CuMgSb (P6$_3$mc) by DFT-r2SCAN → formation energy from the elements -0.27 eV atom⁻¹
AlWTi$_2$ (Fm$\bar{3}$m), (110)-oriented surface, slab thickness = 6.7 Å by DFT-PBEsol → E$_{surf}$ 2.36 J/m^2
Fe3Co2Ni7 (Pmmm) by DFT-PBEsol → formation energy from the elements -0.07 eV atom⁻¹
Zn$_2$Fe (I4$_1$/amd), (001)-oriented surface, slab thickness = 16.3 Å by HSEsol → net magnetic moment μ 0.90 μ_B/atom
Au$_2$Nb$_5$Zr (P$\bar{4}$m2) by revTPSS (remark: doubtful: it includes the strain energy of another functional's geometry) → formation energy from the elements -0.14 eV atom⁻¹
Ti$_2$HfSi$_2$ (P4/mbm) by HISS → electronic DOS in a window of about ±0.4 eV centered on the Fermi energy 0.498 states/eV per atom
ZnInNO (Pca21), (100) surface, 14.7 Å film by r2SCAN+D3(BJ)-ATM → ionization energy 5.53 eV
YPt3As (I4mm), (100) surface, 6.0 Å film by DFT-PBEsol → work function Φ 4.38 eV
Pt$_4$SrSb$_4$P$_2$ (Cc) by TASK (remark: doubtful) → hole eff. mass (directional harmonic avg.) 0.454 m_e
AlInAsSb (P$\bar{4}$m2), neutral antimony-on-aluminum antisite, 32-atom simulation cell by DFT-PBEsol (remark: doubtful) → total magnetic moment per cell 0.363 μB, highest spin magnetic moment among all atomic sites 0.048 μB
rhombohedral TiBaO$_3$ by HISS → calculated widest band gap in the vicinity of the Fermi level 4.756 eV, calculated ε(lowest unoccupied) − ε(highest occupied) 4.756 eV; vs observed: TiBaO3 (P4mm): band gap = 3.2 eV (undoped)
Mg2C (Fm-3m), Ir substituting for Mg, 1 in 32 by DFT-HSE06 → calculated widest band gap in the vicinity of the Fermi level 1.145 eV, calculated ε(lowest unoccupied) − ε(highest occupied) 0.000 eV